Simulation summary

1. amorphous InZnO_x (In/Zn = 1/5), O atom (bonded to 4 Zn; 3.38 Å from the defect) at interstitial H (charge -1; as H on metal; nearest metals Zn at 1.6 Å, Zn at 1.7 Å, Zn at 2.9 Å, Zn at 3.2 Å and Zn at 3.2 Å): HSE06 on r2SCAN geometries (remark: such values missed their lab check; a learned potential made the glass; usually not the lowest form at this charge; includes a lasting rearrangement of the glass) ¹⁷O quadrupolar coupling constant C_Q 1.54 MHz
2. amorphous indium gallium zinc oxide with an atomic ratio of In:Ga:Zn = 2:1:3, O atom (bonded to 1 In, 1 Ga and 2 Zn; 3.45 Å from the defect) at an O vacancy (charge 0; the missing O was bonded to 2 In and 1 Zn; nearest metals In at 1.7 Å, In at 2.2 Å, Zn at 2.4 Å, In at 3.0 Å and In at 3.1 Å): HSE06 on r2SCAN geometries (remark: such values missed their lab check; a learned potential made the glass) ¹⁷O quadrupolar coupling constant C_Q 2.52 MHz
3. amorphous InZnO_x (In/Zn = 2/1), O atom (bonded to 3 In and 1 Zn at 2.10 to 2.30 Å), quenched structure 7, no defects: HSE06 on r2SCAN geometries (remark: such values missed their lab check; a learned potential made the glass) ¹⁷O quadrupolar coupling constant C_Q 1.37 MHz
4. amorphous GaZnO_x (Ga/Zn = 1/2), O atom (bonded to 2 Ga and 1 Zn at 1.87 to 2.11 Å), quenched structure 4, no defects: HSE06 on r2SCAN geometries (remark: such values missed their lab check; a learned potential made the glass) ¹⁷O quadrupolar coupling constant C_Q 5.07 MHz
5. amorphous indium gallium zinc oxide with an atomic ratio of In:Ga:Zn = 3:1:2, O atom (bonded to 1 In and 2 Ga; 2.68 Å from the defect) at an O vacancy with one H 2.8 Å away (charge -1; as H on metal; the missing O was bonded to 2 In, 1 Ga and 1 Zn; the metals nearest to the vacant site are In at 1.5 Å, In at 2.1 Å, Zn at 2.2 Å, Ga at 2.2 Å and Ga at 3.4 Å): LAK on r2SCAN geometries (remark: such values missed their lab check; a learned potential made the glass; metals trap two of the electrons, and in HSE06 such forms are almost never as stable as charge +1) ¹⁷O quadrupolar coupling constant C_Q 4.92 MHz
6. amorphous indium gallium zinc oxide with an atomic ratio of In:Ga:Zn = 1:4:1, O atom (bonded to 2 Ga and 1 Zn; 2.70 Å from the defect) at an O vacancy holding one H (charge -1; as H on metal; the missing O was bonded to 2 Ga and 1 Zn; nearest metals Ga at 1.3 Å, Ga at 1.7 Å, Zn at 2.1 Å, Ga at 3.0 Å and Ga at 3.5 Å): r2SCAN (remark: such values missed their lab check; a learned potential made the glass; metals trap two of the electrons, and in HSE06 such forms are almost never as stable as charge +1) ¹⁷O quadrupolar coupling constant C_Q 3.44 MHz, quadrupolar asymmetry parameter η_Q 0.26
7. amorphous indium gallium zinc oxide with an atomic ratio of In:Ga:Zn = 3:2:1, O atom (bonded to 3 In and 1 Zn; 3.57 Å from the defect) at an O vacancy with one H 2.9 Å away (charge -1; as H on metal; the missing O was bonded to 1 In, 1 Ga and 2 Zn; the metals nearest to the vacant site are Ga at 1.7 Å, In at 1.9 Å, Zn at 2.2 Å, Zn at 2.3 Å and In at 3.6 Å): LAK on r2SCAN geometries (remark: such values missed their lab check; a learned potential made the glass; it may ionize in a larger cell; metals trap two of the electrons, and in HSE06 such forms are almost never as stable as charge +1) ¹⁷O quadrupolar coupling constant C_Q 2.05 MHz
8. amorphous InGaO_x (In/Ga = 2/1), O atom (bonded to 3 In and 1 Ga; 2.75 Å from the defect) at an O vacancy holding one H (charge -1; as H on metal; the missing O was bonded to 1 In and 2 Ga; nearest metals In at 1.5 Å, Ga at 2.1 Å, Ga at 2.1 Å, In at 3.2 Å and Ga at 3.4 Å): LAK on r2SCAN geometries (remark: such values missed their lab check; a learned potential made the glass; the structure isn't a minimum in HSE06; it may ionize in a larger cell; metals trap two of the electrons, and in HSE06 such forms are almost never as stable as charge +1) ¹⁷O quadrupolar coupling constant C_Q 4.76 MHz
9. amorphous indium gallium zinc oxide with an atomic ratio of In:Ga:Zn = 10:1:1, O atom (bonded to 3 In and 1 Ga; 2.55 Å from the defect) at an O vacancy with one H 3.3 Å away (charge -1; as H on metal; the missing O was bonded to 2 Ga and 1 Zn; the metals nearest to the vacant site are Ga at 1.6 Å, In at 2.0 Å, Ga at 2.2 Å, Zn at 3.3 Å and In at 3.7 Å): LAK on r2SCAN geometries (remark: such values missed their lab check; a learned potential made the glass; it may ionize in a larger cell; metals trap two of the electrons, and in HSE06 such forms are almost never as stable as charge +1; includes a lasting rearrangement of the glass) ¹⁷O quadrupolar coupling constant C_Q 3.52 MHz
10. amorphous InGaO_x (In/Ga = 1/2), O atom (bonded to 3 In and 1 Ga; 3.60 Å from the defect) at an O vacancy holding one H (charge -1; as H on metal; the missing O was bonded to 3 Ga; nearest metals Ga at 1.9 Å, Ga at 2.2 Å, Ga at 2.5 Å, Ga at 2.5 Å and Ga at 2.9 Å): HSE06 on r2SCAN geometries (remark: such values missed their lab check; a learned potential made the glass; metals trap two of the electrons, and in HSE06 such forms are almost never as stable as charge +1; includes a lasting rearrangement of the glass) ¹⁷O quadrupolar coupling constant C_Q 2.98 MHz
11. amorphous Ga-Zn oxide (Ga:Zn = 2:1), O atom (bonded to 3 Ga at 1.85 to 1.97 Å) (the lower in coupling of 2 such), defect-free, quenched sample 3: HSE06 on r2SCAN geometries (remark: such values missed their lab check; a learned potential made the glass) ¹⁷O quadrupolar coupling constant C_Q 4.43 MHz
12. amorphous InGaZnO4 (cooled at 270 K/ps), O atom (bonded to 2 In and 2 Zn; to 2 In and 1 Zn without the defect; 2.73 Å from the defect) at an O vacancy with one H 3.0 Å away (charge -1; as H on metal; the missing O was bonded to 1 In, 1 Ga and 1 Zn; the metals nearest to the vacant site are Zn at 1.6 Å, In at 2.0 Å, Ga at 2.5 Å, Zn at 3.1 Å and Zn at 3.5 Å): HSE06 on r2SCAN geometries (remark: such values missed their lab check; a learned potential made the glass; it may ionize in a larger cell; metals trap two of the electrons, and in HSE06 such forms are almost never as stable as charge +1; includes a lasting rearrangement of the glass) ¹⁷O quadrupolar coupling constant C_Q 1.18 MHz
13. amorphous Ga-Zn oxide (Ga:Zn = 5:1), O atom (bonded to 4 Ga; 3.54 Å from the defect) at an O vacancy holding one H (charge -1; as H on metal; the missing O was bonded to 2 Ga and 1 Zn; nearest metals Ga at 1.4 Å, Ga at 1.8 Å, Zn at 2.8 Å, Ga at 3.2 Å and Ga at 3.3 Å): LAK on r2SCAN geometries (remark: such values missed their lab check; a learned potential made the glass; metals trap two of the electrons) ¹⁷O quadrupolar coupling constant C_Q -1.99 MHz
14. amorphous indium gallium zinc oxide with an atomic ratio of In:Ga:Zn = 2:1:2, O atom (bonded to 1 In, 1 Ga and 1 Zn; 2.98 Å from the defect) at an O vacancy holding two H (charge +2; as one H on metal and a hydroxyl; the missing O was bonded to 3 In and 1 Zn; nearest metals Zn at 1.9 Å, In at 2.1 Å, In at 2.2 Å, Ga at 3.7 Å and In at 3.8 Å): HSE06 on r2SCAN geometries (remark: such values missed their lab check; a learned potential made the glass) ¹⁷O quadrupolar coupling constant C_Q 4.60 MHz
15. Ga2O3 with an amorphous structure, O atom (bonded to 3 Ga at 1.83 to 1.89 Å), quenched structure 5, no defects: HSE06 on r2SCAN geometries (remark: such values missed their lab check; a learned potential made the glass) ¹⁷O quadrupolar coupling constant C_Q 4.46 MHz
16. amorphous InZnO_x (In/Zn = 1/3), O atom (bonded to 1 In and 3 Zn; to 1 In and 2 Zn without the defect; 3.43 Å from the defect) at an O vacancy holding one H (charge -1; as H on metal; the missing O was bonded to 1 In and 3 Zn; nearest metals Zn at 1.9 Å, Zn at 2.0 Å, Zn at 2.1 Å, In at 2.2 Å and Zn at 3.1 Å): r2SCAN (remark: such values missed their lab check; a learned potential made the glass; it may ionize in a larger cell; metals trap two of the electrons, and in HSE06 such forms are almost never as stable as charge +1) ¹⁷O quadrupolar coupling constant C_Q 2.55 MHz, quadrupolar asymmetry parameter η_Q 0.81
17. amorphous indium gallium zinc oxide with an atomic ratio of In:Ga:Zn = 4:1:1, O atom (bonded to 4 In at 2.16 to 2.24 Å), quenched structure 7, no defects: HSE06 on r2SCAN geometries (remark: such values missed their lab check; a learned potential made the glass; the sign means little, as η is near 1) ¹⁷O quadrupolar coupling constant C_Q 1.67 MHz
18. amorphous indium gallium zinc oxide with an atomic ratio of In:Ga:Zn = 1:1:2, O atom (bonded to 3 In and 1 Zn; 3.49 Å from the defect) at an O vacancy (charge +2; the missing O was bonded to 1 In and 2 Ga; nearest metals Ga at 1.8 Å, In at 2.4 Å, Ga at 2.7 Å, Ga at 3.2 Å and In at 3.6 Å): LAK on r2SCAN geometries (remark: such values missed their lab check; a learned potential made the glass) ¹⁷O quadrupolar coupling constant C_Q 1.69 MHz
19. amorphous In-Ga-Zn oxide (In:Ga:Zn = 1:2:1), O atom (bonded to 1 In and 2 Ga; 3.48 Å from the defect) at an O vacancy holding one H (charge -1; as H on metal; the missing O was bonded to 2 In and 1 Ga; nearest metals Zn at 1.6 Å, Ga at 1.7 Å, In at 2.3 Å, In at 2.5 Å and In at 3.7 Å): LAK on r2SCAN geometries (remark: such values missed their lab check; a learned potential made the glass; metals trap two of the electrons, and in HSE06 such forms are almost never as stable as charge +1) ¹⁷O quadrupolar coupling constant C_Q 4.56 MHz
20. amorphous indium gallium zinc oxide with an atomic ratio of In:Ga:Zn = 1:3:6, O atom (bonded to 1 Ga and 2 Zn; 3.69 Å from the defect) at interstitial H (charge +1; as a hydroxyl; nearest metals Ga at 2.5 Å, Zn at 2.6 Å, In at 3.0 Å, Zn at 3.0 Å and Zn at 3.1 Å): HSE06 on r2SCAN geometries (remark: such values missed their lab check; a learned potential made the glass) ¹⁷O quadrupolar coupling constant C_Q 3.57 MHz
21. amorphous In-Ga-Zn oxide (In:Ga:Zn = 2:3:1), O atom (bonded to 2 Ga and 1 Zn at 1.84 to 2.01 Å), defect-free, quenched sample 3: HSE06 on r2SCAN geometries (remark: such values missed their lab check; a learned potential made the glass) ¹⁷O quadrupolar coupling constant C_Q 4.91 MHz
22. amorphous InGaO_x (In/Ga = 1/5), O atom (bonded to 3 Ga; to 4 Ga without the defect; 2.21 Å from the defect) at an O vacancy holding one H (charge +1; as H on metal; the missing O was bonded to 3 Ga; nearest metals Ga at 1.9 Å, Ga at 2.2 Å, Ga at 2.5 Å, Ga at 3.4 Å and Ga at 3.4 Å): r2SCAN (remark: such values missed their lab check; a learned potential made the glass; includes a lasting rearrangement of the glass) ¹⁷O quadrupolar coupling constant C_Q 5.35 MHz, quadrupolar asymmetry parameter η_Q 0.37
23. amorphous Ga-Zn oxide (Ga:Zn = 1:5), O atom (bonded to 1 Ga and 3 Zn at 1.85 to 2.11 Å), defect-free, quenched sample 3: HSE06 on r2SCAN geometries (remark: such values missed their lab check; a learned potential made the glass) ¹⁷O quadrupolar coupling constant C_Q -3.04 MHz
24. amorphous indium gallium zinc oxide with an atomic ratio of In:Ga:Zn = 4:2:3, O atom (bonded to 2 In and 1 Zn; 2.97 Å from the defect) at an O vacancy with one H 2.2 Å away (charge -1; as H on metal; the missing O was bonded to 1 In, 1 Ga and 2 Zn; the metals nearest to the vacant site are Zn at 1.4 Å, Ga at 1.5 Å, Zn at 2.0 Å, In at 2.4 Å and Zn at 3.4 Å): LAK on r2SCAN geometries (remark: such values missed their lab check; a learned potential made the glass; it may ionize in a larger cell; metals trap two of the electrons, and in HSE06 such forms are almost never as stable as charge +1) ¹⁷O quadrupolar coupling constant C_Q 4.91 MHz